Computed values

## LuTaO₄ (space group P4̄m2)
DFT (LDA) results
remark: without LO-TO splitting
ω_max(Γ): 679 cm^-1

## MnCoS (space group F-43m)
DFT-PBEsol results
remark: without LO-TO splitting
ω_max(Γ): 283 cm^-1